Calculated properties

With PBE+SOC, we obtain for orthorhombic ordered Hf0.5Ti0.5Ge (space group Amm2, no. 38) an electronic DOS in a window of about ±0.4 eV centered on the Fermi energy of 0.510 states/eV per atom. Calculations on a (110)-oriented surface of tetragonal ThSi2 (space group I4_1/amd, no. 141) (4.3 Å thick) with MACE-MPA-0 (machine-learned potential) yield a surface energy σ of 1.11 J m⁻². Calculations on a (110)-oriented surface of tetragonal BiPb (space group P4/mmm, no. 123) (12.5 Å thick) with WC (remark: doubtful: the k-mesh, or the interpolation on it, may be too coarse) yield an electronic DOS in a window of about ±0.2 eV centered on the Fermi energy of 0.604 states/eV per atom. With r2SCAN+D3(BJ)-ATM, we obtain for a neutral Zn vacancy (site 1 of 3) in Zn3TeO6 (space group R3) (40-atom cell) a net spin magnetic moment per cell of 2 Bohr magnetons and a maximum local spin moment of 0.243 Bohr magnetons.